Calculated properties

crystal & space group & system & functional & remark & result \\
\hline
the aqueous cleavage of the Ge-Si bond of Ge(OH)-Si at a corner of a ten-atom cage cut from silicon and capped with H, as on a (111) face, with Si elsewhere (a cluster model of SiGe) by F⁻ & - & 3 further explicit waters, etchant at 1 mol/L, direct path with no adduct & r²SCAN-D4/SMD//B3LYP-D4 & this method missed its lab check; ωB97M-V's barriers for Ge and SiGe are far above those from measured etch rates & Gibbs energy barrier at 25 °C (largest rise from the reactants or any minimum reached first) 130.1 kJ/mol; log10 of the Eyring rate per bond in s⁻¹ (25 °C, 1 mol/L of etchant) -10.0 \\
amorphous Ga-Zn oxide (Ga:Zn = 5:1) & - & O atom (bonded to 2 Ga and 1 Zn; 3.17 Å from the defect) at interstitial H (charge -1; as a hydroxyl; nearest metals Zn at 2.2 Å, Ga at 2.6 Å, Ga at 2.7 Å, Ga at 2.8 Å and Ga at 2.9 Å) & r²SCAN & not checked against measurements; a learned potential made the glass; metals trap two of the electrons; includes a lasting rearrangement of the glass; without the cell's charged background, about 0.2 eV higher per unit of positive charge; with the core hole its sign may differ & initial-state O 1s binding-energy shift (relative to its element's mean in the defect-free film) -0.10 eV; initial-state O 1s binding-energy shift (relative to the same atom without the defect) -0.13 eV \\
the reaction SiClI* → SiCl* + I* on Si-terminated Mo5Si3(110) & - & - & optB88-vdW//rev-vdW-DF2 & not checked against measurements & reaction energy (each species adsorbed separately) -0.58 eV \\
alpha-cristobalite SiO$_2$ (101) surface carrying 4.9 × 10¹⁴ single silanols/cm² & - & band of the rock of CH3 bonded to Al (mixed with the motion of the slab's own bonds; the higher in wavenumber of 2 such; 2 modes per cell) at the reacting site after the step Hf-O-H* + AlMe3 → Hf-O-AlMe2* + CH4 (earlier: HfCl4 binds at O-H and loses Cl as HCl, then H2O replaces the grafted group's Cl with OH, releasing HCl (three times)), in-plane cell area of 1.6 nm² & GGA-PBEsol & not checked against measurements; the product may have lower forms; less sure, as it couples to atoms that were held; rough, from few k-points & infrared intensity (per cell, summed over both in-plane directions) 250 km/mol \\
IrAl & Pm-3m & Co migration by the vacancy mechanism, on Al's site, paired with a vacancy of Al & r²SCAN & this method missed its lab check; the ideal crystal is unstable in this method & activation energy of diffusion at a fixed vacancy concentration 2.84 eV \\
In-Ga-Zn oxide (amorphous, 3:2:1 metal atomic ratio) & - & 24 Ga atoms, no defects, quench #7 & r²SCAN & such values missed their lab check; a learned potential made the glass & mean size of the quadrupole coupling C_Q of ⁷¹Ga (over all) 16.0 MHz; mean size of the quadrupole coupling C_Q of ⁷¹Ga (over the 14 bonded to 4 O) 16.5 MHz; mean size of the quadrupole coupling C_Q of ⁷¹Ga (over the 10 bonded to 5 O) 15.2 MHz \\
Si & - & $\mathrm{Se_{Si}}$–$\mathrm{O_{i}}$ pair, charge +1, spin 1/2, about Cs symmetry, nucleus: Si with 4 Si at 2.35 to 2.36 Å, 5.83 Å from the atom with the most spin, mean of 2 alike & r²SCAN on HSE06 geometries & probably depends on the cell's size; the isotropic part lacks core polarization & isotropic ²⁹Si hyperfine coupling a -18.4 MHz; axial ²⁹Si hyperfine coupling b (A∥ = a + 2b) -0.63 MHz \\
bare Ir(111) surface & - & Ir atom (bonded to 5 C, and to 3 Ir of the surface) of intact adsorbed (1,3-cyclohexadiene)(methylcyclopentadienyl)iridium, surface coverage 0.98 nm⁻² & r²SCAN ΔSCF on r²SCAN+rVV10 geometries & its lab check passed, but had no case like this; partly dissociated, with a bond stretched by over 18%; less sure for a transition metal in a compound & core-level Ir 4f7/2 binding energy (from the Fermi level, calibrated to one measured line) 60.88 eV; core-level Ir 4f7/2 binding-energy shift (relative to the substrate's own line) 0.07 eV; initial-state part of the Ir 4f7/2 shift (relative to the substrate's own line) -0.46 eV; final-state (screening) part of the Ir 4f7/2 shift (relative to the substrate's own line) 0.53 eV \\
wurtzite AlN & P63mc & Si on Al's site next to a vacancy of N, net spin 1 μB at charge -1 and 0 μB at charge -2, in a metastable form at charge -2 & HISS & one charge is never the lowest (negative U); such values missed their lab check & vertical photoionization energy (electron release from charge -2) 1.41 eV; vertical emission energy if radiative (hole capture at charge -2) 5.21 eV \\
HfO2 & Pca21 & Sc on Hf's site next to Ta on Hf's site, charge +1, spin 1/2, about C1 symmetry, nucleus: O with 2 Hf at 2.02 to 2.12 Å and 1 Sc at 2.14 Å, 2.67 Å from the atom with the most spin & r²SCAN on HSE06 geometries & the electron may be partly the host's own; the sign means little, as η is near 1 & quadrupole coupling eQVzz/h of ¹⁷O -0.91 MHz \\
gas-phase formation of W(SiH$_3$)(CH$_3$)$_5$ and CH$_4$ from W(CH$_3$)$_6$ and SiH$_4$ by silylation & - & - & transition-state theory with Eckart tunneling on ωB97M-V//ωB97X-D3(BJ) & not checked against measurements & log10 of the rate constant in cm³ molecule⁻¹ s⁻¹ (100 °C, high-pressure limit) -22.4; log10 of the rate constant in cm³ molecule⁻¹ s⁻¹ (200 °C, high-pressure limit) -20.8; log10 of the rate constant in cm³ molecule⁻¹ s⁻¹ (300 °C, high-pressure limit) -19.6; log10 of the rate constant in cm³ molecule⁻¹ s⁻¹ (400 °C, high-pressure limit) -18.8 \\
thermal ALD of W on W(110) from WCl5, then HCOOH & - & doses: 10 Pa for 2 s then 100 Pa for 10 s, with 5 s purges & a mean-field microkinetic model on RPBE//rev-vdW-DF2 (worse than guessing on published processes) & this model missed its lab check; saturation is unsure, as dense layers rebuild the surface; no growth of W; that may be false, as this functional puts deposition too far uphill & net W growth per cycle (100 °C) 0.00 atoms/nm²; net W growth per cycle (200 °C) 0.00 atoms/nm²; net W growth per cycle (300 °C) 0.00 atoms/nm²; net W growth per cycle (400 °C) -0.056 atoms/nm² \\
gas-phase proton-transfer reaction MoF$_5$ + H$_2$O$_2$ → Mo(OOH)F$_4$ + HF & - & - & r²SCAN-D4//ωB97X-D3(BJ) & the same calculation in ωB97M-V missed its lab check on transition metals' reaction enthalpies & reaction enthalpy at 298 K -18.7 kJ/mol \\
GaN & - & $\mathrm{Al_{Ga}}$–$\mathrm{Be_{Ga}}$ pair, charge 0, Cs symmetry, atom: the defect's Be, with 3 N as neighbours & r²SCAN & - & on-site force constant (stiffest axis, with all other atoms held) 13.6 eV/Å²; on-site force constant (middle axis, with all other atoms held) 13.3 eV/Å²; on-site force constant (softest axis, with all other atoms held) 4.48 eV/Å² \\
substrate-free GeO$_2$ film (tetragonal rutile, P42/mnm) with (110) orientation and 6 layers of cations & - & 2×1 cell, bare, 2 Sc_Ge + 1 V_O per 36 Å² cell, dopants in the second cation layer & r²SCAN+rVV10 & not checked against measurements; the k-mesh can miss a band edge & ionisation energy (face near the dopants) 6.04 eV; ionisation energy (far face) 8.19 eV; electron affinity (face near the dopants) 5.27 eV; electron affinity (far face) 7.42 eV; theoretical band gap (counting any surface states) 0.76 eV \\
Al$_2$O$_3$ on the As-terminated In$_{0.5}$Ga$_{0.5}$As(001) surface & - & Al atom (bonded to 1 F at 1.74 Å, 4 O at 1.91 to 2.19 Å and 1 As at 2.66 Å; bonded to the added F; 1.2 Å into the amorphous Al2O3 from the interface) at an As dangling bond (backed by one Al, one Ga and one In) with added F (charge -1; spin moment 1 μB; 0.3 Å into the In0.5Ga0.5As from the interface) in a stack & PBEsol ΔSCF on HSE06 geometries & atoms' shifts narrowly missed their lab check; one small model of the interface; the alloy is an ordered stand-in; the mean of any spin-split line; the passivant doesn't stay bonded at the defect; the defect has rebonded away from its first site; the frozen core made Al's shifts 12% off in test molecules & core-level Al 2p binding-energy shift (relative to the mean line inside the amorphous Al2O3 without the defect) -0.95 eV \\
[Ba(H$_2$O)$_9$]²⁺ + H$_2$PO$_4$⁻ = [Ba(H$_2$PO$_4$)(H$_2$O)$_8$]⁺ + H$_2$O (aqueous) & - & ligand, in any protonation state: phosphate & LC-ωPBE-D3(BJ)/SMD//B3LYP-D4 with no outer waters & the same calculation in ωB97M-V/SMD missed its lab check; the method's mean absolute error on like measurements is 10.4 log units & log10 of the binding constant at 25 °C -1.0 \\
oxygen-vacancy–sulfur complex near the interface of o-Hf$_{0.5}$Zr$_{0.5}$O$_2$(100) grown on a-SiO$_2$ & - & within orthorhombic-phase Hf$_{0.5}$Zr$_{0.5}$O$_2$ at a distance of 0.7 Å from interface 1 & HSE & one site in one model; a metastable level; this method missed its lab check & transition level above valence band of orthorhombic Hf0.5Zr0.5O2 (+2/+1) 3.02 eV; transition level above valence band of orthorhombic Hf0.5Zr0.5O2 (+1/0) 2.06 eV \\
a Si vacancy near the interface of SiO2 on the polar faces of 4H-SiC (model 4) & - & 1.3 Å into the 4H-SiC from interface 2, the C face, (000-1), of 4H-SiC against SiO2, at a site bonded to 4 C & HSE & one site in one model; a metastable level; the defect moves or rebonds away from this site; includes a wider rearrangement of the stack; its rebonding leaves an atom further out short of a bond; not converged with the cell's size; this method missed its lab check & transition level above valence band of 4H-SiC (+1/0) 2.58 eV; transition level below conduction band of 4H-SiC (+1/0) 0.55 eV; transition level above valence band of amorphous SiO2 (+1/0) 5.08 eV; transition level below conduction band of amorphous SiO2 (+1/0) 2.39 eV \\
HfF$_4$ ($\bar{1}$11) & - & ligand transfer F* + AlCl(CH3)2 → Cl* + AlF(CH3)2, which hands Cl to a top Hf atom (originally bonded to 6 F), surface area of 1.78 nm² per cell & rev-vdW-DF2//r²SCAN+rVV10 & not checked against measurements & energy of the most strongly bound state found (relative to the separated reactants) -1.52 eV; reaction energy (from the most strongly bound state found to the separated products) 1.51 eV \\
ZnO & - & $\mathrm{Sn_{Zn}}$–$\mathrm{H_{i}}$ pair, total spin moment of 1 μB in the +2 charge state and 0 μB in the +1 charge state & r²SCAN & one charge is never the lowest (negative U); the pair isn't bound at some charges & mass-weighted displacement ΔQ between the charge states (+2/+1) 2.61 amu^½ Å; largest displacement of an atom between the charge states (+2/+1) 0.29 Å \\
Co & P6$_3$/mmc & free-standing (0001) nanofilm (thickness 0.79 nm), 4 layers of atoms, upper face decorated with ordered hydrogen adatoms (9.6 nm⁻²), J ∥ [11$\bar{2}$0], T = 300 K & RPBE on rescaled PBEsol geometries & not checked against measurements & ballistic conductance per width (Fermi level shifted by -0.2 eV) 9.20 G₀/nm; ballistic conductance per width (Fermi level shifted by -0.1 eV) 9.07 G₀/nm; ballistic conductance per width (Fermi level shifted by +0.1 eV) 10.8 G₀/nm; ballistic conductance per width (Fermi level shifted by +0.2 eV) 11.5 G₀/nm \\
C & Fd$\bar{3}$m & point defect $\mathrm{B_{i}}$, total spin moment of 1 μB in the 0 charge state and 0 μB in the -1 charge state & HSE & the same atoms are lower as another defect; may be a broken-symmetry spin state; it has rearranged away from the named sites; other motions may carry the capture; such barriers missed their lab check, and real ones can be far lower & Marcus capture barrier (electron capture at charge 0) 1.98 eV \\
CoSi$_2$ growth on the Si-terminated CoSi$_2$(111) surface by thermal ALD with sequential pulses of Co(iPr-MeAMD)2 and then SiH$_2$I$_2$ & - & doses: 10 Pa for 2 s then 100 Pa for 10 s, with 5 s purges, iPr-amd: N,N'-diisopropylacetamidinate & a mean-field microkinetic model on optB88-vdW//rev-vdW-DF2 (worse than guessing on published processes) & this model missed its lab check; growth from the precursor alone may be false; the precursor already loosens a ligand as it lands; the model has no sink for the precursor's carbon, so any that stays limits growth; saturation is unsure, as dense layers rebuild the surface; unlimited, CVD-like growth from an endless supply of gas, with solid Si3N4 favoured; not yet steady & net Co growth per cycle (300 °C) 0.97 atoms/nm²; net Si growth per cycle (300 °C) 1.9 atoms/nm² \\